Computed values

r²SCAN+rVV10 predicts that CaGa6Te10 [C2] has an E_hull of 0.0 meV per atom, an E_coh per atom of 3.24 eV/atom, a mass per unit volume of 5.32 g cm⁻³ and a heat of formation with spin-orbit effects included of -0.558 eV/atom. r²SCAN+rVV10 gives RbPaSnS4 [Imma] an E_hull of 99 meV per atom, an E_coh per atom of 4.69 eV/atom, a mass per unit volume of 4.51 g cm⁻³ and a heat of formation with spin-orbit effects included of -1.343 eV/atom.